DFT results

monoclinic (P21/c) ZrO2 with Ga on 6.25% of the cation sites and compensating vacancies on 1.56% of the O sites, clamped to the polar phase's (001) plane at -2% biaxial strain, in its own lowest orientation, one quasi-random Zr30Ga2O63 cell by DFT (LDA) (remark: not checked against measurements) → mean static dielectric constant at fixed strain 18.8, clamped out-of-plane static dielectric constant with the long axis normal to the film and the 2-fold axis in-plane 16.1, direction-averaged optical permittivity 5.26, minimum principal value of the static relative permittivity tensor at fixed strain 15.8, intermediate principal value of the clamped static dielectric tensor 19.6, maximum principal value of the clamped static dielectric tensor (constant strain) 20.9
monoclinic HfO2 in P21/c, Te on O's site, on the O site with 4 Hf neighbours at a mean 2.20 Å, net spin 1 μB at charge +3 and 0 μB at charge +2, in a metastable form at charge +2 by DFT-HSE06 (remark: it has rearranged away from the named sites; one charge is never the lowest (negative U); such energies were too low in their lab check) → vertical emission energy for radiative capture of an electron by the defect in charge state +3 2.01 eV, vertical absorption energy for exciting an electron from the defect at charge +2 to the conduction band 4.52 eV
diamond cubic silicon, substitutional gallium dopant adjacent to carbon in an interstitial position (Ga_Si–C_i), N↑ − N↓ equivalent to 1 μB at q = 0 and 0 μB at q = -1, higher-lying local minimum at q = 0 by DD-r2SCAN + one-dimensional multiphonon theory with HSE06 coupling (remark: other routes probably dominate; such values missed their lab check badly, and real capture can be far faster) → electron capture cross section by direct multiphonon emission at 300 K for the defect in charge state 0 2.3e-18 cm²
CH3NC(CH2)N adsorbate on RuAl(100), Al-terminated by r2SCAN+rVV10//rev-vdW-DF2 (remark: the same calculation in rev-vdW-DF2 missed its lab check) → formation energy w.r.t. CH4(g) + NH3(g) + H2(g) 2.50 eV
bare amorphous InGaZnO4, surface O atom (bonded to Ga and In; level with the surface's top heavy atom; one of 2 alike) by PBEsol ΔSCF on r2SCAN+rVV10 geometries (remark: its lab check passed, but had no case like this; one small patch, and a learned potential made the glass) → O 1s binding energy (referenced to the vacuum level, calibrated to one measured line) 535.37 eV, binding energy offset of the oxygen 1s photoemission peak from the substrate's own peak -0.71 eV
Y-Mg-Tl compound YMgTl in P-62m, r2SCAN-relaxed structure by LAK + Boltzmann transport with a constant relaxation time (remark: the same calculation in r2SCAN missed its lab check on Hall coefficients for a constant mean free path; the mean Hall coefficient's sign depends on the scattering that is assumed; so anisotropic that a polycrystal's value can lie far from the mean) → ordinary Hall effect (OHE) coefficient in a weak a-axis magnetic field at 295 K (negative for electrons) -19.2 ×10⁻¹⁰ m³/C, ordinary Hall coefficient R0 in the low-field limit (T = 295 K, H ∥ c, negative for electrons) 250 ×10⁻¹⁰ m³/C, directional mean of the ordinary Hall coefficient for ωcτ ≪ 1 at 295 K (RH < 0 for electrons) 70.5 ×10⁻¹⁰ m³/C
Mo (molybdenum) in Im-3m, freestanding (100) thin film (t = 1.1 nm), slab of 7 atomic layers, ordered N adlayer (10.1 atoms/nm²) on the top surface, 300 K, transport along [011] by PBEsol on rescaled r2SCAN geometries (remark: not checked against measurements) → ballistic conductance per unit width G/W 12.1 G₀/nm, Sharvin conductance per unit cross section GSh/A 0.854 ×10¹⁵ S/m², ballistic conductance per unit area normalised by its bulk value 0.691, σ/σ_bulk (same constant τ) 0.328, majority-spin fraction of the ballistic conductance 53 %
heavily doped GaAs (F-43m) with 3.12% substitution of As by Si ([Si] = 6.9×10²⁰ cm⁻³), neutral dopants in a periodic supercell, undoped r2SCAN lattice parameters, without SOC by TASK on r2SCAN geometries (remark: not checked against measurements) → calculated intrinsic band gap of the host material 1.550 eV
Rh in Fm-3m, Al on Rh's site by DFT-r2SCAN → relaxation volume in a 216-site supercell -0.3 Å^3, separation between the defect atom and its nearest Rh neighbour 2.68 angstrom, Bader charge on the Al point-defect atom 2.12 e
Nb (niobium) in Im-3m, substitutional Au on the Nb site at the maximum of the generalized stacking fault energy (GSFE) curve for 1/2[1-11] slip on the (110) plane by PBEsol on r2SCAN geometries (remark: not checked against measurements) → segregation energy at the site closest to the fault plane (negative = bound) 0.208 eV, E_seg at the most stable site near the fault, negative for binding 0.078 eV
zinc-blende AlP in F-43m, Cl on P's site, with the pure elements as reservoirs by rev-vdW-DF2 with HSE06 band edges (remark: not checked against measurements) → formation energy ΔEf with the Fermi level at the center of the bandgap 0.52 eV, most stable charge state with the Fermi level at midgap 2 e
gas-phase reaction BH2(nPr) → BH2 + nPr by a collision-limit estimate on r2SCAN-D4//PBE0-D3(BJ) (remark: not checked against measurements) → log10 of an upper bound on the high-pressure rate constant in s⁻¹ at 200 °C -25.3, log10 of an upper bound on the high-pressure rate constant in s⁻¹ at 300 °C -17.6, log10 of an upper bound on the high-pressure rate constant in s⁻¹ at 400 °C -12.2
CuAl2 in I4/mcm, He trapped at a vacancy of Cu, He next to 10 Al and 3 Cu, one Al atom moved from its own site to a site of Cu by DFT-r2SCAN → ħω_min of the three He normal modes (frozen host) 36 meV, intermediate ħω of the three localized He modes in a rigid host lattice 48 meV, highest He vibrational frequency ħω in the rigid-lattice approximation 51 meV
silanol-terminated SiO2(101) in the α-cristobalite structure, αOH = 4.9 OH/nm² (single silanols only), reaction O-Hf(NEtMe)3* → O-Hf(NEtMe)(NMeCHMe)* + HNEtMe (hydrogen transfer between ligands; following O-H* + Hf(NEtMe)4 → O-Hf(NEtMe)3* + HNEtMe; the grafted Hf is bonded to one O and one OH of the surface), surface supercell of 1.63 nm² by RPBE//r2SCAN+rVV10 (remark: not checked against measurements) → ΔE‡ 1.52 eV
AlH(CH3)F adsorbate on Al3Ta(110), Al-terminated by detailed balance with unit sticking on r2SCAN+rVV10//rev-vdW-DF2 (remark: the same calculation in rev-vdW-DF2 missed its lab check on binding energies) → log10 of the desorption rate constant in s⁻¹ at 200 °C -6.0, log10 of the desorption rate constant in s⁻¹ at 300 °C -1.8, log10 of the desorption rate constant in s⁻¹ at 400 °C 1.1
rutile SnO2 in P42/mnm, N on O's site next to a vacancy of O, charge +1, atom: O with 3 Sn at 2.04 to 2.10 Å, 2.8 Å from the defect by DFT-r2SCAN → ground-state partial charge on oxygen from Bader analysis -1.26 e, change in O Bader charge relative to the perfect crystal 0.03 e
amorphous Ga-Zn-O with Ga:Zn = 1:1, Ga atom (neighbours O at 1.83, 1.85 and 1.87 Å; nearest metal Zn at 2.88 Å; 1.8 Å from the defect) with the most spin in its sphere at an O vacancy (charge +1; the missing O was bonded to 1 Ga and 2 Zn; nearest metals Ga at 1.8 Å, Zn at 2.1 Å, Zn at 2.2 Å, Ga at 2.9 Å and Ga at 3.3 Å) by DFT-r2SCAN (remark: a learned potential made the glass; this form is never the stable one in HSE06) → site-projected s spin magnetisation (PAW sphere) 0.057 electrons, atomic p spin population (PAW sphere) 0.059 electrons, d component of the site-projected spin magnetisation (PAW sphere) 0.019 electrons
amorphous Al2O3 with 7.2 OH/nm², reaction O-H* + RuO4 → O-RuO3(OH)*, supercell area of 1.11 nm² by r2SCAN+rVV10 (remark: one patch of a glass that a learned potential made; other bonds change too; the slab has a lower form) → Bader partial charge on the reacting H atom in the transition-state structure 0.63 e, Bader partial charge on the reacting Ru atom in the transition-state structure 2.43 e
amorphous multicomponent oxide with In, Ga and Zn cations in a mole ratio of 1:1:2, Ga atom (with a share of the trapped electrons; neighbours O at 1.83, 1.92 and 1.92 Å; nearest metal Zn at 2.57 Å; 4.31 Å from the defect) at interstitial H (charge -1; as a hydroxyl; nearest metals Zn at 2.4 Å, Zn at 2.5 Å, In at 2.7 Å, Zn at 2.8 Å and Zn at 3.3 Å) by HSE06 ΔSCF on r2SCAN geometries (remark: not checked against measurements; a learned potential made the glass; metals trap two of the electrons, and in HSE06 such forms are almost never as stable as charge +1; includes a lasting rearrangement of the glass; without the cell's charged background, about 0.2 eV higher per unit of positive charge) → ΔEB(Ga 2p) with respect to the pristine-film Ga average -0.53 eV
phosphosilicate glass with one P to eight Si (modelled as Si32P4O74), one Xe atom, at one cell's bottleneck, in a ring of 9 Si, 1 P and 10 O atoms, centred 2.21 Å from the nearest atom of the undisturbed glass, closest contact Xe to O 2.89 Å by rev-vdW-DF2 on r2SCAN+rVV10 geometries (remark: not checked against measurements; the glass is a bond-switching model) → permeation barrier (highest point on the lowest-barrier path through the glass, relative to the free gas) 2.45 eV, diffusion barrier (highest point on the lowest-barrier path through the glass, relative to the lowest-energy site) 2.01 eV
gas-phase reaction IrCp(CO)(NH3) → IrCp(NH3) + CO by PBE0-D3(BJ) (remark: not checked against measurements) → BDE_298 291.7 kJ/mol, reaction entropy ΔSr (298 K, 1 bar) 175 J/(mol K)
MoCl3 adsorbed on Mo/N-terminated β-Mo2N(001) by RPBE//rev-vdW-DF2 (remark: the same calculation in rev-vdW-DF2 missed its lab check; some starts fell apart, so it may be short-lived) → energy of adsorption (negative = exothermic) -3.41 eV, formation energy, ΔE_form, using solid Mo, HCl gas and H2 gas as references -2.83 eV
decomposition of adsorbed Co(PF2)(PF3) to adsorbed Co(PF3) and adsorbed PF2 on Al/Co-terminated CoAl(110) by harmonic transition-state theory on RPBE//rev-vdW-DF2 (remark: an earlier saddle may be higher) → log10 k_fwd (s⁻¹) at 200 °C 7.5, log10 k_fwd (s⁻¹) at 300 °C 8.5, log10 k_fwd (s⁻¹) at 400 °C 9.1, log10 kb (s⁻¹ per site, unit coverages) at 300 °C 9.2
planar-constrained hexagonal h-GaN with 25% of the cations replaced by Lu, fully relaxed Ga36Lu12N48 supercell, one special quasi-random structure by DFT-PBEsol (remark: not checked against measurements) → lattice parameter a 3.461 angstrom, lattice constant c 4.674 angstrom
gas-phase reaction e + VOCl3 → VCl3 + O⁺ + 2e by CCSD(T)//ωB97X-D3(BJ) (remark: not checked against measurements; a large triples correction) → 0 K thermochemical threshold energy 19.53 eV
Si–O bond cleavage in SiF3-OB(OH)2 (a borosilicate glass cluster model) by HF in aqueous solution, plus 3 explicit H2O, etchant conc. 1 M, proceeding associatively by r2SCAN-D4/SMD//B3LYP-D4 (remark: this method missed its lab check; in ωB97M-V/SMD it lies below a neighboring minimum, so is no barrier from that side) → free energy of the third activated complex (H transfer) relative to the sum of the individual reactant free energies at 25 °C -6.8 kJ/mol
CH3CH2C(O)CHCHCHC* on Ru(0001) by rev-vdW-DF2 (remark: this method missed its lab check) → formation energy w.r.t. CH4(g) + H2O(g) + H2(g) 5.08 eV
amorphous multicomponent oxide with In, Ga and Zn cations in a mole ratio of 4:1:1, O atom (neighbours Zn at 1.93 Å (which has 4 O), Zn at 1.95 Å (5 O), In at 2.08 Å (5 O); 2.64 Å from the defect) at interstitial H (charge -1; as H on metal; nearest metals In at 1.8 Å, In at 1.9 Å, Zn at 3.1 Å, In at 3.3 Å and Ga at 3.3 Å) by DFT-r2SCAN (remark: such values missed their lab check; a learned potential made the glass; usually not the lowest form at this charge) → ¹⁷O quadrupole coupling C_Q (eQV_zz/h) 3.69 MHz, η (EFG) 0.86
amorphous In-Ga oxide (In:Ga = 3:1), In atom (bonded to 5 O at 2.06 to 2.22 Å), defect-free, quenched sample 3 by HSE06 on r2SCAN geometries (remark: such values missed their lab check, which had only other elements; a learned potential made the glass) → ¹¹⁵In C_Q 196 MHz
gas-phase dissociative ionization e⁻ + SiH3(OiPr) → SiH2(OiPr) + H⁺ + 2 e⁻ by ωB97M-V//ωB97X-D3(BJ) (remark: not checked against measurements) → 0 K thermochemical threshold energy 17.38 eV
tungstenite (tungsten disulfide) in P6_3/mmc, manganese replacing tungsten (MnW) by DD-RSH-CAM (remark: less sure for a partly filled d or f shell; a charge may not be stable; this method missed its lab check) → double acceptor level (-/2-) above Ev 1.50 eV, double acceptor level (-/2-) below Ec 0.11 eV
monoclinic P21/c HfO2 co-doped with La (12.5%) and W (6.25%) on the cation sublattice, fully relaxed Hf26La4W2O64 supercell, one special quasi-random structure by DFT-HSE06 (remark: not checked against measurements; the monoclinic phase is strongly distorted) → calculated band gap Eg (counting any defect levels) 4.32 eV